| compound | space group | system | theory | result |
|---|---|---|---|---|
| Al4C4Ti | P-3m1 | spin-orbit: if heavy | r²SCAN | logarithmic mean energy of the phonons that couple 35.0 meV; product of λ and the phonons' mean square energy in r2SCAN, with any correction for spin-orbit coupling 655 meV² |
| C4Na3S | Immm | - | r²SCAN | logarithmic mean energy of the phonons that couple 33.0 meV; London penetration depth without defects in r2SCAN 69 nm; coherence length without defects in r2SCAN 73 nm; spread of the superconducting gap over the Fermi surface in r2SCAN 61 %; product of λ and the phonons' mean square energy in r2SCAN 4828 meV² |
| PaSn4 | I4/m | - | PBEsol | logarithmic mean energy of the phonons that couple 9.6 meV; product of λ and the phonons' mean square energy 46 meV² |
| N3Ti3Zr | Cm | - | PBEsol | logarithmic mean energy of the phonons that couple 35.7 meV; London penetration depth without defects 61 nm; coherence length without defects 741 nm; product of λ and the phonons' mean square energy 789 meV² |
| ScAsS | P3m1 | spin-orbit: if heavy | r²SCAN | logarithmic mean energy of the phonons that couple 21.1 meV; London penetration depth without defects in r2SCAN, with any correction for spin-orbit coupling 95 nm; coherence length without defects in r2SCAN, with any correction for spin-orbit coupling 2569 nm; product of λ and the phonons' mean square energy in r2SCAN, with any correction for spin-orbit coupling 213 meV² |
| lutetium nickel borocarbide (LuNi2B2C) | I4/mmm | - | PBEsol | logarithmic mean energy of the phonons that couple 23.7 meV; London penetration depth without defects 57 nm; coherence length without defects 28 nm; spread of the superconducting gap over the Fermi surface 97 %; product of λ and the phonons' mean square energy 1225 meV² |
| H4LiPd3 | Pbam | - | PBEsol | logarithmic mean energy of the phonons that couple 25.9 meV; London penetration depth without defects 56 nm; coherence length without defects 40 nm; spread of the superconducting gap over the Fermi surface 68 %; product of λ and the phonons' mean square energy 2851 meV² |
| TiV2C3 | C2/m | spin-orbit: if heavy | r²SCAN | logarithmic mean energy of the phonons that couple 32.8 meV; London penetration depth without defects in r2SCAN, with any correction for spin-orbit coupling 57 nm; coherence length without defects in r2SCAN, with any correction for spin-orbit coupling 34 nm; spread of the superconducting gap over the Fermi surface in r2SCAN, with any correction for spin-orbit coupling 55 %; product of λ and the phonons' mean square energy in r2SCAN, with any correction for spin-orbit coupling 1362 meV² |
| Be2Al | P63/mmc | - | r²SCAN | logarithmic mean energy of the phonons that couple 37.1 meV; London penetration depth without defects in r2SCAN 38 nm; coherence length without defects in r2SCAN 95 nm; spread of the superconducting gap over the Fermi surface in r2SCAN 22 %; product of λ and the phonons' mean square energy in r2SCAN 1251 meV² |
| Sn3As2Te | P-3m1 | - | PBEsol | logarithmic mean energy of the phonons that couple 11.1 meV; London penetration depth without defects 34 nm; coherence length without defects 223 nm; spread of the superconducting gap over the Fermi surface 27 %; product of λ and the phonons' mean square energy 119 meV² |
| C2MoTi | I41/amd | - | PBEsol | logarithmic mean energy of the phonons that couple 20.3 meV; London penetration depth without defects 51 nm; coherence length without defects 14 nm; spread of the superconducting gap over the Fermi surface 34 %; product of λ and the phonons' mean square energy 1455 meV² |
| C3Nb2OZr2 | R-3m | - | r²SCAN | logarithmic mean energy of the phonons that couple 24.5 meV; London penetration depth without defects in r2SCAN 53 nm; coherence length without defects in r2SCAN 47 nm; spread of the superconducting gap over the Fermi surface in r2SCAN 33 %; product of λ and the phonons' mean square energy in r2SCAN 964 meV² |